DFT results

At the ωB97M-V with measured sublimation enthalpies level, the reaction Ir(acac)(CO)2(g) + 6 O2(g) → Ir(s) + 7 CO2(g) + 3/2 H2(g) + 2 H2O(g) (acac: acetylacetonate) (remark: this method missed its lab check) shows a reaction enthalpy at 298 K of -26.09 eV.

At the ωB97M-V with measured sublimation enthalpies level, the reaction MoO2Br2(g) + 3/2 Si2H6(g) → Mo(s) + SiBr2(g) + 2 SiO(g) + 9/2 H2(g) (remark: this method missed its lab check) shows a reaction enthalpy at 298 K of 1.05 eV.

According to ωB97M(2) with measured sublimation enthalpies, the reaction Rh(cod)Cp(g) + 26 HCOOH(g) → Rh(s) + 39 CO(g) + 43/2 H2(g) + 13 H2O(g) (cod: 1,5-cyclooctadiene) (remark: the same calculation in ωB97M-V missed its lab check) has a reaction enthalpy at 298 K of 23.60 eV.

According to CCSD(T) with measured sublimation enthalpies and rev-vdW-DF2's formation energy of the solid, the reaction Ir(Me-amd)(CO)2(g) + SiH3CH3(g) → IrSi(s) + 3/2 CH3CHNCH3(g) + 1/2 CH2NH(g) + 2 CO(g) + 3/2 H2(g) (Me-amd: N,N'-dimethylacetamidinate) has a reaction enthalpy at 298 K of 0.43 eV.

At the CCSD(T) with measured sublimation enthalpies level, the reaction 1/2 [RuCl2(CO)3]2(g) + H2(g) → Ru(s) + 3 CO(g) + 2 HCl(g) shows a reaction enthalpy at 298 K of 2.09 eV.

According to CCSD(T) with measured sublimation enthalpies and rev-vdW-DF2's formation energy of the solid, the reaction Al(N(CH3)2)3(g) + Rh(CH2CHCH2)(CO)2(g) → RhAl(s) + CH3CHCH2(g) + HN(CH3)2(g) + 2 CH3NCH2(g) + 2 CO(g) has a reaction enthalpy at 298 K of 0.88 eV.

At the ωB97M(2) with measured sublimation enthalpies and rev-vdW-DF2's formation energy of the solid level, the reaction Ni(EtCp)2(g) + 2 SiH4(g) → NiSi2(s) + 2 EtCpH(g) + 3 H2(g) (EtCpH: 1-ethylcyclopentadiene) (remark: the same calculation in ωB97M-V missed its lab check) shows a reaction enthalpy at 298 K of -1.22 eV.

At the ωB97M(2) with measured sublimation enthalpies and rev-vdW-DF2's formation energy of the solid level, the reaction 3 Ir(acac)(CO)2(g) + 5 SiH3N(CH3)2(g) → Ir3Si5(s) + 3 CH3C(O)CHCCH2(g) + 2 CH3NCH2(g) + 3 HCN(g) + 9 CO(g) + 35/2 H2(g) (acac: acetylacetonate) (remark: the same calculation in ωB97M-V missed its lab check) shows a reaction enthalpy at 298 K of 16.20 eV.

At the CCSD(T) with measured sublimation enthalpies and rev-vdW-DF2's formation energy of the solid level, the reaction Ti(N(CH3)2)2Cl2(g) + 11/3 Al(CH3)3(g) + 9/2 H2(g) → Al3Ti(s) + 2/3 AlCl3(g) + 2 CH3NCH2(g) + 11 CH4(g) shows a reaction enthalpy at 298 K of -4.49 eV.

At the ωB97M(2) with measured sublimation enthalpies and rev-vdW-DF2's formation energy of the solid level, the reaction TiCl₄(gas) + 8 SiH₃Cl(gas) ⟶ TiSi₂(solid) + 6 SiCl₂(gas) + 12 H₂(gas) (remark: the same calculation in ωB97M-V missed its lab check) shows a reaction enthalpy at 298 K of 7.80 eV.

According to CCSD(T) with measured sublimation enthalpies and rev-vdW-DF2's formation energy of the solid, the reaction 2 Ru(EtCp)2(g) + 3 SiH2I2(g) → Ru2Si3(s) + 4 cyclo[C(CHCH3)CHCHCHCH](g) + 5 H2(g) + 3 I2(g) has a reaction enthalpy at 298 K of 6.16 eV.